## Al1 N4 Sc2 Y1 (space group I-4m2), biaxially strained by +1.5% in the (001) plane
PBEsol results
remark: doubtful: the gap is so narrow that the bands may be inverted
electron effective mass: 0.23 m_e